Computed values

bare C54-TiSi2(001), surface Ti atom (bonded to 8 Si, and to Xe of the adsorbate; 0.1 Å below the adsorbate-free surface's top heavy atom) beside reacted XeF2 (split into Xe (on Ti) and 2 × F (on Ti)), coverage 0.64 per nm² | RPBE ΔSCF on r2SCAN+rVV10 geometries (remark: its lab check passed, but had no case like this; the thin slab distorts; the surface is metastable, as it has a lower form; other products may be lower) | titanium 2p3/2 core-electron binding energy shift (ΔCEBE) from the same level in the substrate 0.32 eV
TiO₂(101) (anatase, clean surface), surface Ti atom (bonded to 5 O, and to N of the adsorbate; 0.8 Å below the adsorbate-free surface's top heavy atom; one of 2 alike) beside the adsorbed product of the step Hf(NMe2)4 → Hf(NMe2)3* + NMe2*, surface coverage 0.86 nm⁻² | HSE06 ΔSCF on r2SCAN+rVV10 geometries (remark: its lab check passed, but had no case like this; the product may have lower forms; less sure, as electrons probably drifted into a level that the hole pulls down; less sure for a transition metal in a compound) | titanium 2p3/2 core-electron binding energy shift (ΔCEBE) from the same level in the substrate -0.31 eV
clean (100)-oriented TiN surface, surface Ti atom (bonded to 5 N, and to Pt of the adsorbate; 0.2 Å above the adsorbate-free surface's top heavy atom) beside intact adsorbed Pt(MeCp)Me3, surface coverage 0.86 nm⁻² | RPBE ΔSCF on r2SCAN+rVV10 geometries (remark: its lab check passed, but had no case like this; partly dissociated, with a bond stretched by over 18%) | titanium 2p3/2 core-electron binding energy shift (ΔCEBE) from the same level in the substrate 0.61 eV